Computed values

SrS(100) with a TaMoN(001) overlayer by r2SCAN+rVV10 with HSE06 band edges (remark: this method failed a lab check: a barrier's change between two metals on one substrate) -> Schottky barrier height for electrons 0.00596 eV, Schottky barrier height for holes 3.41 eV
Pm-3m ScRh3(110) on Fm-3m KF(100), fit 2 by r2SCAN+rVV10 with HSE06 band edges (remark: this method failed a lab check: a barrier's change between two metals on one substrate) -> Schottky barrier height for electrons 1.34 eV, Schottky barrier height for holes 7.06 eV
AgAlSe2(101) with a V8N(110) overlayer by r2SCAN+rVV10 with HSE06 band edges (remark: this method failed a lab check: a barrier's change between two metals on one substrate) -> Schottky barrier height for electrons 0.420 eV, Schottky barrier height for holes 1.89 eV
ZrSi2/InGaAs2(001) Schottky junction by r2SCAN with HSE06 band edges (remark: this method failed a lab check: a barrier's change between two contacts on one III–V crystal; this method failed a lab check: a barrier's change between two nitrides or other such compounds on Si or Ge) -> Schottky barrier height for electrons 0.152 eV, Schottky barrier height for holes 0.367 eV
PtGe/AlAs(001) Schottky junction by r2SCAN with HSE06 band edges (remark: this method failed a lab check: a barrier's change between two contacts on one III–V crystal; this method failed a lab check: a barrier's change between two nitrides or other such compounds on Si or Ge) -> Schottky barrier height for electrons 0.848 eV, Schottky barrier height for holes 1.14 eV
Ga2Se3(010) with an IrO2(100) overlayer by r2SCAN+rVV10 with HSE06 band edges (remark: this method failed a lab check: a barrier's change between two metals on one substrate) -> Schottky barrier height for electrons 1.40 eV, Schottky barrier height for holes 0.660 eV
Ba2OTe(001) with a LaSe(100) overlayer by r2SCAN+rVV10 with HSE06 band edges (remark: this method failed a lab check: a barrier's change between two metals on one substrate) -> Schottky barrier height for electrons 0.00597 eV, Schottky barrier height for holes 2.41 eV
Ca2Ge(001) with an Y2BiO2(101) overlayer, coincidence cell 2 by r2SCAN+rVV10 with HSE06 band edges (remark: this method failed a lab check: a barrier's change between two metals on one substrate) -> Schottky barrier height for electrons 0.824 eV, Schottky barrier height for holes -0.129 eV
Ga3PO7(11-20) with a Sc2C(01-11) overlayer by r2SCAN+rVV10 with HSE06 band edges (remark: this method failed a lab check: a barrier's change between two metals on one substrate) -> Schottky barrier height for electrons 0.306 eV, Schottky barrier height for holes 5.16 eV
Ba2MgWO6(100) with an Ag(100) overlayer by r2SCAN+rVV10 with HSE06 band edges (remark: this method failed a lab check: a barrier's change between two metals on one substrate) -> Schottky barrier height for electrons 0.525 eV, Schottky barrier height for holes 3.76 eV
SrO(100) with a Th(100) overlayer by r2SCAN+rVV10 with HSE06 band edges (remark: this method failed a lab check: a barrier's change between two metals on one substrate) -> Schottky barrier height for electrons 0.151 eV, Schottky barrier height for holes 4.62 eV
Ni(111) on top of HfO2(001) (baddeleyite structure) by r2SCAN+rVV10 with HSE06 band edges -> Schottky barrier height for electrons 1.89 eV [lab value: Ni on HfO2: Schottky barrier for electrons = 3.4 eV (ALD film on (100) Si, internal photoemission)]